[r²SCAN + SOC] Fe₃Al₂Si (P3̄m1): magnetocrystalline anisotropy coefficient = 1.19 MJ/m³, MAE = 0.17 meV per magnetic atom
[r²SCAN + SOC] TiMnPd₄ (C2/m): magnetocrystalline anisotropy coefficient = 0.033 MJ/m³, MAE = 0.019 meV per magnetic atom
[r²SCAN + SOC] Sr₂TiPd₄Sb₃ (P4̄m2): magnetocrystalline anisotropy coefficient = -0.051 MJ/m³, MAE = -0.072 meV per magnetic atom
[r²SCAN + SOC] β-RbMnCl₃·2H₂O: magnetocrystalline anisotropy coefficient = 0.059 MJ/m³, MAE = 0.066 meV per magnetic atom
[r²SCAN + SOC] CoRh2Pt3 (P21/m): magnetocrystalline anisotropy coefficient = 0.77 MJ/m³, MAE = 0.41 meV per magnetic atom, μ₀H_K = 3.0 T, magnetic hardness parameter √(K/(μ₀M_s²)) = 1.50, theoretical maximum energy product = 86 kJ/m³
[r²SCAN + SOC] ScVCu₄Al₂ (P4/mmm): magnetocrystalline anisotropy coefficient = 0.079 MJ/m³, MAE = 0.055 meV per magnetic atom
[r²SCAN + SOC] Mn₃RhAl₄ (P2/m): magnetocrystalline anisotropy coefficient = 0.16 MJ/m³, MAE = 0.036 meV per magnetic atom
[r²SCAN + SOC] MgCo₂Si (P4/mmm): magnetocrystalline anisotropy coefficient = 0.14 MJ/m³, MAE = 0.020 meV per magnetic atom
[r²SCAN + SOC] MgMnN₂ (R3̄m): magnetocrystalline anisotropy coefficient = 0.069 MJ/m³, MAE = 0.016 meV per magnetic atom
[r²SCAN + SOC] Cr₂Pd₉Pt (P4/mmm): magnetocrystalline anisotropy coefficient = -0.30 MJ/m³, MAE = -0.17 meV per magnetic atom
[r²SCAN + SOC] Sc2CoNiGa (Imm2): magnetocrystalline anisotropy coefficient = 0.034 MJ/m³, MAE = 0.017 meV per magnetic atom
[r²SCAN + SOC] Co₅NiPt₆ (Immm): magnetocrystalline anisotropy coefficient = 1.94 MJ/m³, MAE = 0.32 meV per magnetic atom, μ₀H_K = 4.9 T, magnetic hardness parameter √(K/(μ₀M_s²)) = 1.57, theoretical maximum energy product = 197 kJ/m³
[r²SCAN + SOC] SrRh₂Cu (R3m): magnetocrystalline anisotropy coefficient = -0.0053 MJ/m³, MAE = -0.0014 meV per magnetic atom
[r²SCAN + SOC] Mn₄Co₈Ga₃Ge (R3̄m): magnetocrystalline anisotropy coefficient = -0.010 MJ/m³
[r²SCAN + SOC] Mg4MnB10 (P6/mmm): magnetocrystalline anisotropy coefficient = 0.091 MJ/m³, MAE = 0.079 meV per magnetic atom
[r²SCAN + SOC] VPd₄Pt₃ (Immm): magnetocrystalline anisotropy coefficient = 0.18 MJ/m³, MAE = 0.13 meV per magnetic atom
[r²SCAN + SOC] CaLa₂Ni₉ (R3m): magnetocrystalline anisotropy coefficient = -0.045 MJ/m³, MAE = -0.0062 meV per magnetic atom
[r²SCAN + SOC] Ti₂CoCu (P4/mmm): magnetocrystalline anisotropy coefficient = -0.036 MJ/m³, MAE = -0.012 meV per magnetic atom
[r²SCAN + SOC] Mn3Pd2Pt3 (Cmmm): magnetocrystalline anisotropy coefficient = 0.92 MJ/m³, MAE = 0.23 meV per magnetic atom, μ₀H_K = 5.7 T
[r²SCAN + SOC] Sc₃CrFe₈ (R3m): magnetocrystalline anisotropy coefficient = 0.36 MJ/m³, MAE = 0.043 meV per magnetic atom, μ₀H_K = 1.1 T, magnetic hardness parameter √(K/(μ₀M_s²)) = 0.80, theoretical maximum energy product = 142 kJ/m³
[r²SCAN + SOC] Mn₄NiAl₅ (P4/mmm): magnetocrystalline anisotropy coefficient = 0.085 MJ/m³, MAE = 0.018 meV per magnetic atom
[r²SCAN + SOC] Mn₂TeS₆ (C2/m): magnetocrystalline anisotropy coefficient = 0.083 MJ/m³, MAE = 0.048 meV per magnetic atom
[r²SCAN + SOC] Zn2MnAl3S8 (R-3m): magnetocrystalline anisotropy coefficient = 0.0051 MJ/m³, MAE = 0.0080 meV per magnetic atom
[r²SCAN + SOC] Co13Ga3 (Amm2): magnetocrystalline anisotropy coefficient = 0.11 MJ/m³, μ₀H_K = 0.21 T, theoretical maximum energy product = 194 kJ/m³
[r²SCAN + SOC] HfFe₃Zn₉ (C2/m): magnetocrystalline anisotropy coefficient = 0.65 MJ/m³, MAE = 0.25 meV per magnetic atom
[r²SCAN + SOC] MnNi₅Zn₄ (P4/mmm): magnetocrystalline anisotropy coefficient = -0.14 MJ/m³, MAE = -0.034 meV per magnetic atom
[r²SCAN + SOC] Ni₂Pd₃ (C2/c): magnetocrystalline anisotropy coefficient = 0.036 MJ/m³, MAE = 0.0077 meV per magnetic atom
[r²SCAN + SOC] MnCoGa₂ (P4/mmm): magnetocrystalline anisotropy coefficient = 0.37 MJ/m³, MAE = 0.059 meV per magnetic atom, μ₀H_K = 1.6 T, magnetic hardness parameter √(K/(μ₀M_s²)) = 1.17, theoretical maximum energy product = 68 kJ/m³
[r²SCAN + SOC] RhPt₂ (I4/mmm): magnetocrystalline anisotropy coefficient = -4.19 MJ/m³, MAE = -1.2 meV per magnetic atom
[r²SCAN + SOC] Ni₄Ir₂GaSi (P4̄m2): magnetocrystalline anisotropy coefficient = 2.11 MJ/m³, MAE = 0.63 meV per magnetic atom, μ₀H_K = 16 T, magnetic hardness parameter √(K/(μ₀M_s²)) = 4.90, theoretical maximum energy product = 22 kJ/m³
[r²SCAN + SOC] MnPt₃Cu (Cmcm): magnetocrystalline anisotropy coefficient = 2.19 MJ/m³, MAE = 0.97 meV per magnetic atom
[r²SCAN + SOC] FePt3 (I4/mmm): magnetocrystalline anisotropy coefficient = -6.09 MJ/m³, MAE = -2.2 meV per magnetic atom [expt.: FePt3 (chemically disordered, Fm-3m): magnetic anisotropy constant 0.006 MJ/m³ (film, uniaxial Ku, disordered by ion irradiation)]